First-principles data

hybrid DFT (HSE06) run on Ti2VSi6 (titanium vanadium silicide) [No. 21], (001) surface, 12.9 Å film finished: theoretical energy gap = 0.00 eV